{"formula": "Na2RuO3", "sg": "C2/c, No. 15", "xc": "r2SCAN shifted to the HSE06 gap", "static refractive index n(0)": 2.39, "ε∞": 5.71, "real refractive index (589 nm)": 3.50, "double refraction at long wavelengths": 0.711, "birefringence at 589 nm": 2.711, "E_onset (direct absorption, α = 1/μm) [eV]": 2.15}
{"formula": "tin tungstate", "sg": "Cmmm, No. 65", "xc": "r2SCAN shifted to the HSE06 gap", "static refractive index n(0)": 2.51, "ε∞": 6.28, "real refractive index (589 nm)": 2.72, "double refraction at long wavelengths": 0.705, "birefringence at 589 nm": 1.121, "E_onset (direct absorption, α = 1/μm) [eV]": 1.58}
{"formula": "GdSc3(BO3)4", "sg": "P-1, No. 2", "xc": "r2SCAN shifted to the HSE06 gap", "static refractive index n(0)": 1.81, "ε∞": 3.28, "real refractive index (589 nm)": 1.83, "double refraction at long wavelengths": 0.065, "birefringence at 589 nm": 0.067, "Vd": 53}
{"formula": "ordered Mg0.5Zn0.5O", "sg": "R-3m, No. 166", "xc": "r2SCAN shifted to the HSE06 gap", "static refractive index n(0)": 1.92, "ε∞": 3.67, "real refractive index (589 nm)": 1.97, "double refraction at long wavelengths": 0.256, "birefringence at 589 nm": 0.280, "Vd": 23}
{"formula": "C6H28As4N2O20Zn4", "sg": "P-1, No. 2", "xc": "r2SCAN+rVV10 shifted to the HSE06 gap", "static refractive index n(0)": 1.65, "ε∞": 2.73, "real refractive index (589 nm)": 1.67, "double refraction at long wavelengths": 0.037, "birefringence at 589 nm": 0.038, "Vd": 59}
{"formula": "CsPb2PdBr8", "sg": "P-1, No. 2", "xc": "r2SCAN+rVV10 shifted to the HSE06 gap", "static refractive index n(0)": 2.42, "ε∞": 5.88, "real refractive index (589 nm)": 2.61, "double refraction at long wavelengths": 0.235, "birefringence at 589 nm": 0.364, "E_onset (direct absorption, α = 1/μm) [eV]": 1.49}
{"formula": "RbTmZnTe3", "sg": "Cmcm, No. 63", "xc": "r2SCAN+rVV10 shifted to the HSE06 gap", "static refractive index n(0)": 2.55, "ε∞": 6.48, "real refractive index (589 nm)": 2.81, "double refraction at long wavelengths": 0.170, "birefringence at 589 nm": 0.294, "E_onset (direct absorption, α = 1/μm) [eV]": 2.34}
{"formula": "RbVBr3", "sg": "P63cm, No. 185", "xc": "r2SCAN+U+rVV10 shifted to the HSE06 gap", "static refractive index n(0)": 1.83, "ε∞": 3.34, "real refractive index (589 nm)": 1.86, "double refraction at long wavelengths": 0.043, "birefringence at 589 nm": 0.049, "Vd": 33}
{"formula": "Na2LiVS4", "sg": "Pmn21, No. 31", "xc": "r2SCAN shifted to the HSE06 gap", "static refractive index n(0)": 2.30, "ε∞": 5.27, "real refractive index (589 nm)": 2.62, "double refraction at long wavelengths": 0.019, "birefringence at 589 nm": 0.021, "E_onset (direct absorption, α = 1/μm) [eV]": 2.43}
{"formula": "BaAgSb", "sg": "P63/mmc", "xc": "r2SCAN+rVV10 shifted to the HSE06 gap", "static refractive index n(0)": 3.43, "ε∞": 11.7, "real refractive index (589 nm)": 5.31, "double refraction at long wavelengths": 0.621, "birefringence at 589 nm": 1.794, "E_onset (direct absorption, α = 1/μm) [eV]": 1.14}
{"formula": "alpha-copper pyroarsenate", "xc": "r2SCAN shifted to the HSE06 gap", "static refractive index n(0)": 1.82, "ε∞": 3.33, "real refractive index (589 nm)": 1.86, "double refraction at long wavelengths": 0.180, "birefringence at 589 nm": 0.205, "Vd": 30}
{"formula": "Ba2Gd(CO3)2F3", "sg": "Pbcn, No. 60", "xc": "r2SCAN shifted to the HSE06 gap", "static refractive index n(0)": 1.62, "ε∞": 2.62, "real refractive index (589 nm)": 1.63, "double refraction at long wavelengths": 0.048, "birefringence at 589 nm": 0.050, "Vd": 86}